Computed values

DD-PBE0 on HSE06 geometries predicts that Si$_\text{Hf}$–V$_\text{O}$ in hafnium(IV) oxide (#29) (charge +1, spin 1/2, on the O site with 4 Hf at a mean 2.18 Å, about C1 symmetry, nucleus: Hf with 6 O at 2.05 to 2.24 Å, 3.37 Å from the atom with the most spin) (remark: hardly checked against measurements for such a metal; the electron may be partly the host's own; the orbital term is left out, and may be large; the isotropic part lacks core polarization) has a ¹⁷⁷Hf Fermi contact hyperfine interaction of 22.2 MHz and a ¹⁷⁷Hf dipolar HFC A$_{dip}$ (A∥ = A$_{iso}$ + 2A_dip) of 7.41 MHz.